DFT results

According to PBEsol+D3, a Ga-on-In substitution (Ga_In) in trigonal Bi2In2Se5 (P-3m1, no. 164) (1 in 14) (remark: doubtful: it includes the strain energy of another functional's geometry) has a substitutional energy of 0.3 eV. According to PBEsol, a Bi-on-S substitution (Bi_S) (next to 1 Sb) in a sheet of SbS2 (1 in 20) has a substitutional energy of 1.6 eV. According to PBEsol, a C-on-N substitution (C_N) (5-fold site) in tetragonal Nb4N5 (I4/m, no. 87) (1 in 20) has a substitutional energy of 1.8 eV. According to PBEsol, a vanadium-on-Zr substitution in rhombohedral Mo3Zr3N4 (R32, no. 155) (1 in 12) has a substitutional energy of 1.1 eV. According to rVV10, Sr substituting for Zr in 1T-ZrTe2 (P-3m1) (1 in 9) has a substitutional energy of 0.4 eV. According to r2SCAN, a Sc-on-Ti substitution (Sc_Ti) in cubic CoMoTi2 (Fm-3m, no. 225) (1 in 16) has a substitutional energy of 1.1 eV. According to r2SCAN+SOC, a Sb-on-As substitution (Sb_As) (site 3 of 4) in rhombohedral GaIn3P2As2 (R3m, no. 160) (1 in 12) (remark: doubtful: it includes the strain energy of another functional's geometry) has a substitutional energy of 0.8 eV. According to PET-MAD-S 1.6 (machine-learned potential), an Al-on-Ir substitution (Al_Ir) in cubic IrNb3 (Pm-3n, no. 223) (1 in 8) has a substitutional energy of 0.8 eV. At the N12 level, a Br-on-Se substitution (Br_Se) in a sheet of CdPSe2S (1 in 12) (remark: doubtful: it includes the strain energy of another functional's geometry) shows a substitutional energy of 0.5 eV. At the PBEsol level, C substituting for B in ZrCo3B2 (P6/mmm) (1 in 12) shows a substitutional energy of 1.1 eV. At the vdW-DF2 level, a Pb-on-Li substitution (Pb_Li) in rhombohedral ULiO3 (R3c, no. 161) (1 in 8) (remark: doubtful: it includes the strain energy of another functional's geometry) shows a substitutional energy of 4.3 eV. According to r2SCAN, a Li-on-Cd substitution (Li_Cd) in cubic cadmium selenide (CdSe) (Fm-3m, no. 225) (1 in 16) has a substitutional energy of -0.4 eV. At the PBEsol level, a N-on-O substitution (N_O) (site 1 of 2) in orthorhombic titanium(III) oxide (Ti2O3) (Immm, no. 71) (1 in 27) shows a substitutional energy of 2.0 eV. At the r2SCAN+SOC level, a C-on-Si substitution (C_Si) (next to 4 Mo, 2 Si and 4 Ti) in monoclinic Mo2Ti4Si5 (C2/c, no. 15) (1 in 20) (remark: doubtful: it includes the strain energy of another functional's geometry) shows a substitutional energy of 3.4 eV. At the HSE06 level, N substituting for S in Sc2GeS (R-3m) (1 in 7) shows a substitutional energy of 2.1 eV. At the PBEsol level, Bi substituting for Ir (site 2 of 2) in TaIr (Pmma) (1 in 12) shows a substitutional energy of 3.1 eV. According to HSE06, a Sb-on-Bi substitution (Sb_Bi) in tetragonal In2PBi (I-42d, no. 122) (1 in 8) (remark: doubtful: it includes the strain energy of another functional's geometry) has a substitutional energy of -0.4 eV. At the LDA level, a Cl-on-O substitution (Cl_O) in tetragonal CoSr2O2Br2 (I4/mmm, no. 139) (1 in 10) (remark: doubtful: it includes the strain energy of another functional's geometry) shows a substitutional energy of 2.6 eV. At the HSE06 level, a Tc-on-Ru substitution (Tc_Ru) in B20 ruthenium monosilicide (1 in 16) (remark: doubtful: it includes the strain energy of another functional's geometry) shows a substitutional energy of 0.6 eV. According to r2SCAN, a Pb-on-In substitution (Pb_In) in antiperovskite InSc3N (1 in 7) has a substitutional energy of 0.3 eV. According to optB86b-vdW, a Se-on-S substitution (Se_S) (site 2 of 6) in triclinic AgP2BiS6 (P-1, no. 2) (1 in 24) (remark: doubtful: it includes the strain energy of another functional's geometry) has a substitutional energy of 0.4 eV. According to LDA, Pb substituting for Al (next to 4 Ag and 8 Al) in Ag6Al5 (Cm) (1 in 15) (remark: doubtful: it includes the strain energy of another functional's geometry) has a substitutional energy of 1.2 eV. At the r2SCAN+D4 level, In substituting for Cd (site 1 of 3) in Cd3ZnSSe3 (Pm) (1 in 12) shows a substitutional energy of 1.1 eV. According to SOGGA, a Sn-on-Al substitution (Sn_Al) (8-fold site) in rhombohedral Al3Pt4La (R-3m, no. 166) (1 in 21) has a substitutional energy of 2.0 eV. According to PBEsol, a Si-on-P substitution (Si_P) (site 6 of 7) in rhombohedral Al3In5P7As (R3m, no. 160) (1 in 28) has a substitutional energy of 1.5 eV. At the r2SCAN+rVV10+SOC level, an Al-on-In substitution (Al_In) (site 2 of 2) in triclinic Ga2In4P3Sb3 (P1, no. 1) (1 in 8) (remark: doubtful: it includes the strain energy of another functional's geometry) shows a substitutional energy of -0.3 eV. According to HSE06, a P-on-C substitution (P_C) (site 2 of 2) in monoclinic Zr8C3N2 (C2/m, no. 12) (1 in 6) has a substitutional energy of 0.8 eV. According to MACE-MPA-0 (machine-learned potential), P substituting for Se (site 1 of 3) in CdHg3Se4 (Pmn21) (1 in 16) has a substitutional energy of 1.0 eV. At the HSE06 level, an Al-on-Cu substitution (Al_Cu) in rhombohedral CuLaO3 (R-3c, no. 167) (1 in 8) (remark: doubtful: it includes the strain energy of another functional's geometry) shows a substitutional energy of -6.8 eV. At the HSE06 level, a Zr-on-Ti substitution (Zr_Ti) in cubic Nb3Ti (Fm-3m, no. 225) (1 in 8) shows a substitutional energy of 0.1 eV. At the HSE06 level, Cd substituting for Mg in Mg3La4 (Cmmm) (1 in 12) shows a substitutional energy of -0.5 eV. At the PBEsol level, a Pb-on-Tl substitution (Pb_Tl) in monoclinic HgPdTl2Cl6 (C2/m, no. 12) (1 in 6) shows a substitutional energy of 0.2 eV.